Simulation summary

We ran DFT-r2SCAN on a Zn atom (bonded to 6 O; 2.37 Å from the defect) at interstitial H (charge +1; as a hydroxyl; nearest metals Zn at 2.4 Å, Zn at 2.5 Å, Ga at 2.6 Å, In at 2.8 Å and Zn at 2.8 Å) in amorphous InGaZnO4 quenched at 270 K/ps (remark: such values missed their lab check; a learned potential made the glass; includes a lasting rearrangement of the glass) and found that its nuclear quadrupole coupling constant C_Q of ⁶⁷Zn is -15.7 MHz and its η (EFG) is 0.03.